Formula, System, Functional, Result
gaseous GaMe(OMe)2, -, PBE0-D3(BJ), "Ga-C bond distance, center to ligand 1.933 Å; shortest Ga-O bond length (center to ligand) 1.768 Å; max. Ga-O bond length (central atom to ligand) 1.781 Å; IAO atomic charge at the Ga center 1.14 e; QTAIM charge on the central Ga 1.65 e"
gaseous GaMe3(SMe2), name: (dimethyl sulfide)trimethylgallium, ωB97X-D3(BJ), center-to-ligand Ga-C separation 1.987 Å; d(Ga–S) 2.527 Å; smallest C–Ga–C bond angle 117 °; largest angle subtended at Ga by two C atoms 119 °; smallest C–Ga–S bond angle 97 °; ∠(C–Ga–S)_max 100 °